K2SbAsSe4 (C2) | r2SCAN+rVV10 | magnetization M: 0.00 μB per atom
TlCuTiTe3 (P21/m) | DFT (r2SCAN) | calculated E_gap: 0.16 eV
BiNbS2 (P-6m2) | r2SCAN+rVV10, from the Fermi surface | average unscreened plasma frequency: 5.25 eV
BaVO3F (Pnma) | DFT (r2SCAN) | mean atomic volume: 16.9 Å3/atom
KNa3Mg4(BO3)4 (R3) | DFT (r2SCAN) | mean atomic volume: 11.9 Å3/atom
NaLiBi2 (P4/mmm) | DFT-PBEsol | ρph(300 K) along the most conductive axis: 11.40 micro-ohm cm | maximum-to-minimum directional resistivity ratio: 4.01 | Ziman resistivity ρe-ph at T = 77 K: 3.51 micro-ohm cm | phonon-limited TCR at room temperature: 0.34 % per K | Drude relaxation time at room temperature: 5.5 fs | PBEsol plasma energy: 7.67 eV
VFeSb (F-43m) | DFT (r2SCAN) | calculated E_gap: 0.00 eV
Pd3Be (Pnma) | DFT (r2SCAN) | Fermi speed: 4.80 10⁵ m/s
L12 LaTl3 (Pm-3m) | DFT (r2SCAN) | ρ: 10.86 g/cm³ | E_compound − E_competing phases: -65 meV atom⁻¹ | cohesive energy per atom: 2.97 eV/atom | density of states at the Fermi energy: 0.54 per eV per atom
TaRu3B (Pm-3m) | DFT (r2SCAN) | magnetization M: 0.00 μB per atom
tin(IV) pyrophosphate (SnP2O7) (R-3) | HSE06, on the structure from r2SCAN+rVV10 | electronic contribution to the relative permittivity at the HSE06 level: 2.53
scheelite calcium tungsten oxide, temperature: 300 | PET-MAD, anharmonic (SCPH), static frequency at 300 K, on a structure that the potential relaxed and DFT didn't | static ω(Γ) of the lowest optical branch at room temperature (SCPH, MLIP): 84 cm^-1
Pd2HgZn (I4/mmm) | DFT-PBEsol | ρph(300 K) along the most conductive axis: 2.62 micro-ohm cm | maximum-to-minimum directional resistivity ratio: 2.14 | Ziman resistivity ρe-ph at T = 77 K: 0.80 micro-ohm cm | phonon-limited TCR at room temperature: 0.35 % per K | Drude relaxation time at room temperature: 25.9 fs | PBEsol plasma energy: 6.83 eV
ScVPt6 (Fm-3m) | DFT (r2SCAN) | hyperbolic bandwidth: 0.00 eV | chroma in the L*a*b* color space: 3 | CIELAB lightness: 81 | CIELAB a*: 0.00 | b* value: -3 | lowest plasma energy ħω_p over all polarisations: 4.29 eV
Zr2Be (I4/mcm) | DFT (r2SCAN) | formation energy: -0.08 eV/atom
KBaP (P-62m) | a learned potential, at 300 K with vibrations, on a structure that the potential relaxed and DFT didn't | mean atomic volume at room temperature from a machine-learned force field with lattice vibrations: 32.62 Å3/atom
Th2ReTc3 (P63/mmc) | DFT (r2SCAN) | ρ: 13.47 g/cm³ | E_compound − E_competing phases: 25 meV atom⁻¹ | cohesive energy per atom: 6.46 eV/atom | density of states at the Fermi energy: 1.18 per eV per atom
BiClF2 (R3m) | r2SCAN+rVV10 | formation energy: -2.15 eV/atom
Tm2GeI2 (R-3m) | vdW-DF-cx | mean atomic volume: 30.6 Å3/atom
Sr6HgRe12O48 (P422), gap: HSE06, wavelength: 420, thickness: 500 | r2SCAN with independent particles and HSE06's gap, at 420 nm | refractive index at 420 nm (for photon energies below the direct gap): 1.93 | birefringence at 420 nm (if below the direct band gap): 0.003
sodium hydrogen selenide (NaHSe) (Pmc2_1) | DFT (r2SCAN) | ρ: 2.91 g/cm³ | E_compound − E_competing phases: 35 meV atom⁻¹ | cohesive energy per atom: 2.65 eV/atom
LuTeCl (Pmmn) | HSE06+D3 | magnetization M: 0.00 μB per atom
AcBO3 (P2_1/m), temperature: 300 | Boltzmann equation in PET-OMat, on a structure that the potential relaxed and DFT didn't | κC/(κP + κC) at room temperature (phonon BTE, ML potential): 13 % | fraction of the scattering of heat-carrying phonons arising from four-phonon (4ph) processes at room temperature in a Boltzmann transport calculation with a machine learning interatomic potential (MLIP): 16 % | phonon mean free path at which the normalized cumulative κL reaches 0.5 (BTE with an MLFF, T = 300 K): 12.1 nm
AlB2-type lutetium diboride | DFT (r2SCAN) | ρ: 9.79 g/cm³ | E_compound − E_competing phases: -170 meV atom⁻¹ | cohesive energy per atom: 6.34 eV/atom | density of states at the Fermi energy: 0.26 per eV per atom [measured: density 9.656 g/cm³ (X-ray density)]
KAgNiF6 (F-43m) | r2SCAN+U | formation energy: -1.94 eV/atom
Er2NiGa3 (Cm) | DFT-PBEsol | mean linear thermal expansion coefficient at room temperature (full QHA, PBEsol): 14.6 ppm/K | proportion of the positive thermal expansion contribution cancelled by negative-Grüneisen phonons at room temperature in PBEsol: 0.0 % | mismatch in average coefficient of linear thermal expansion (CLTE) at room temperature against a reference of 21 × 10⁻⁶/K (PBEsol): 7.5 ppm/K
LiGeBr3 (R3c) | r2SCAN+rVV10, averaged at 300 K | avg. mh*: 0.76 mₑ
Ac2O2Te (I4/mmm) | DD-r2SCANH with spin-orbit coupling | DD-r2SCANH minimum direct gap minus fundamental gap: 0.07 eV
LaAl2C2 (P-3m1) | DFT (r2SCAN) | calculated E_gap: 0.00 eV
K2TaNbO6 (R3m) | r2SCAN+rVV10 | mean atomic volume: 12.7 Å3/atom
NbO2I (Pnma) | DFT (r2SCAN) | high-frequency dielectric constant ε∞: 6.34
orthorhombic Ti3Sn | DFT (r2SCAN) | calculated E_gap: 0.00 eV